{"formula": "Cr-doped Rh Σ5 (210)[001] symmetric tilt grain boundary (fcc)", "case": "substituting on the most open Rh site, one solute atom per 0.81 nm²", "xc": "DFT-r2SCAN", "remark": "this method missed its lab check", "segregation energy from substitutional solution in bulk rhodium (negative when the solute is bound) [eV]": 0.19}